DFT results

| compound | system | method | remark | result |
|---|---|---|---|---|
| reaction Al(C2H5)2(hfac)* → Al(C2H5)(hfac)* + C2H5* on Al/Cu-terminated θ-CuAl2(101) | hfac: hexafluoroacetylacetonate | rev-vdW-DF2 | an earlier saddle may be higher; further bonds break past the saddle | length of the breaking Al-C bond in the transition state 2.73 Å; ν‡ (magnitude of the imaginary frequency, fixed slab) 39 cm-1; net QTAIM charge on the adsorbate in the transition state -1.44 e; zero-point energy correction to the forward activation energy -0.02 eV |
| Al(CH3)2Cl* → Al(CH3)Cl* + CH3* step on a mixed Al/Rh-terminated RhAl(110) slab carrying 11.9 co-adsorbed F per nm² | simulation cell of 1.01 nm² in the surface plane | rev-vdW-DF2 | the layer has a lower arrangement that the search missed; the saddle has no imaginary mode on a rigid slab; the surface itself rearranges; the layer rearranges into a higher form than its reference, and a lower one may exist; may include a further rebuilding of the surface | length of the breaking Al-C bond in the transition state 2.40 Å; net QTAIM charge on the adsorbate in the transition state 0.77 e; zero-point energy correction to the forward activation energy 0.00 eV |
| the reaction Al(CH3)2Cl* → Al(CH3)Cl* + CH3* on Al-terminated γ-TiAl(110) precovered with 6.6 I per nm² | 1.37 nm² cell | rev-vdW-DF2 | the saddle has no imaginary mode on a rigid slab; the surface itself rearranges; the layer rearranges into a higher form than its reference, and a lower one may exist; may include a further rebuilding of the surface | length of the breaking Al-C bond in the transition state 2.43 Å; net QTAIM charge on the adsorbate in the transition state -1.04 e; zero-point energy correction to the forward activation energy 0.02 eV |
| the reaction Al(CH3CH(CH2)CH3)3* → Al(CH3CH(CH2)CH3)2* + CH3CH(CH2)CH3* on Al/Ni-terminated NiAl(110) precovered with 1.8 acac per nm² | 1.64 nm² cell, acac: acetylacetonate | rev-vdW-DF2 | - | length of the breaking Al-C bond in the transition state 3.79 Å; ν‡ (magnitude of the imaginary frequency, fixed slab) 71 cm-1; net QTAIM charge on the adsorbate in the transition state -0.22 e; zero-point energy correction to the forward activation energy -0.03 eV |